Simulation summary

Within r2SCAN meta-GGA, the (10-14) surface of Cu3Cr8SnS16 (R3m) (ending in half a plane of Cu over Cr4S8) is found to have a surface energy γ̄ (mean of top and bottom surfaces) of 0.63 J m-2 and a mean direction-averaged surface stress (tensile positive) of 0.0 N/m.